α-cristobalite SiO2(101) with 4.9 F per nm², etch step F2(g) → 2 F (near the surface, with no covalent bond to it), with none of the surface's bonds parted, where F isn't free, but shares its unpaired electron with O, 2.0 Å away (the first reaction of F2 near the Si-O back bond of (*O)SiF3; once the site has reacted with 2 HF), 1.63 nm² cell by r2SCAN+rVV10 (remark: its electronic state is in doubt) → QTAIM charge of the reacting Si atom in the transition state 3.39 e, QTAIM charge of the reacting O atom in the transition state -1.67 e
a-Si<sub>3</sub>N<sub>4</sub> with 4.3 NH<sub>2</sub>/nm² and 4.3 NH/nm², reaction C6H4N3* + H2 → benzotriazole + H* at a full inhibitor layer of benzotriazole (bound by benzotriazole + NH2* → C6H4N3* + NH3; 3.4 per nm²), surface cell area 1.16 nm² by r2SCAN+rVV10 (remark: one patch of a glass that a learned potential made; the slab has a lower form) → Bader net atomic charge of the reacting Si at the saddle point 3.11 e